First-principles data

orthorhombic Ag<sub>2</sub>SiTe<sub>3</sub> (Imm2) by DFT-HSE06 => E<sub>f</sub> -0.14 eV/atom
Co5WSi4 (P4/mmm) by DFT-r2SCAN => E<sub>f</sub> -0.31 eV/atom
rhombohedral CsRbBr<sub>2</sub>I<sub>4</sub> (R-3m) by r2SCAN+rVV10 => E<sub>f</sub> -1.16 eV/atom
orthorhombic HfPdSi (Pnma) by DFT-r2SCAN => E<sub>f</sub> -0.99 eV/atom
rhombohedral HgAsP (R3m) by PBEsol+D3(BJ) (remark: doubtful: it includes the strain energy of another functional's geometry) => E<sub>f</sub> 0.15 eV/atom
rhombohedral TlCoF<sub>6</sub> (R-3) by DFT-PBEsol => E<sub>f</sub> -1.72 eV/atom
tetragonal Fe<sub>6</sub>IrPdAl<sub>8</sub> (I4/mmm) by vdW-DF-C09 (remark: doubtful: it includes the strain energy of another functional's geometry) => E<sub>f</sub> -0.48 eV/atom
CaYLi2Pb2 (P-3m1) by r2SCAN+SOC (remark: doubtful: it includes the strain energy of another functional's geometry) => E<sub>f</sub> -0.66 eV/atom
orthorhombic CdSnMg<sub>2</sub>O<sub>4</sub> (Pmm2) by r2SCAN+rVV10 => E<sub>f</sub> -1.81 eV/atom
tetragonal SrPdSe (I4<sub>1</sub>md) by DFT-r2SCAN => E<sub>f</sub> -1.35 eV/atom
tetragonal Sr<sub>4</sub>PbS<sub>5</sub> (I4/mmm) by DFT (LDA) => E<sub>f</sub> -2.11 eV/atom
cubic NaSrPbNbO<sub>6</sub> (F-43m) by MACE-MPA-0 (machine-learned potential) => E<sub>f</sub> -2.18 eV/atom